DFT results

- AgAsK₂O₄ (I4̄): r²SCAN distance to the next valence band 0.76 eV
- F₆GeZn₂ (P3̄1m): r²SCAN distance to the next valence band 1.64 eV
- KBaSiO3(OH) (P21): r²SCAN distance to the next valence band 0.00 eV
- AgH₆PtTl (P312): r²SCAN distance to the next valence band 0.28 eV
- C₂CdHgO₆ (C2/c): r²SCAN distance to the next valence band 0.00 eV
- Br₉Cs₅Nb₂S₄ (Immm): r²SCAN+rVV10 distance to the next valence band 0.75 eV
- AcCa₂O₆Sb (Pc): r²SCAN distance to the next valence band 0.00 eV
- Cl₂O₃Si₂ (R3̄): r²SCAN+rVV10 distance to the next valence band 0.00 eV
- Br₅K₂Pr (Pnma): r²SCAN+rVV10 distance to the next valence band 0.00 eV
- DyK₃Pm₂S₆ (C2/m): r²SCAN+rVV10 distance to the next valence band 0.00 eV
- Br₆GaIn₃K₂ (C2/m): r²SCAN+rVV10 distance to the next valence band 0.44 eV
- half-Heusler RhSnTa: r²SCAN distance to the next valence band 0.00 eV
- MgCO₃ (magnesium carbonate) (P321): r²SCAN distance to the next valence band 0.00 eV
- GaPSe₄ (C2/c): r²SCAN+rVV10 distance to the next valence band 0.00 eV
- Cd₃F₆GeSe₂ (C2/m): r²SCAN distance to the next valence band 0.01 eV
- C₈H₄N₂O₂ (P2₁/c): r²SCAN+rVV10 distance to the next valence band 0.00 eV